Calculated properties

Formula	System	Theory	Site-projected magnetic moment of the Ni (atomic spheres) at 129.4 fs [μ_B]	Site-projected magnetic moment of the Ni (atomic spheres) at 180.05 fs [μ_B]
pristine (110) facet of NiAl	recoil ejection of Ni from the surface, kick along the outward normal to Ni, 4 Ni-Ni and 6 Ni-Al bonds to the surface, 0.17 Å below the highest atom, 0.92 nm² cell at 0 K, one trajectory at 6.227 eV recoil	r2SCAN molecular dynamics	1.58	1.58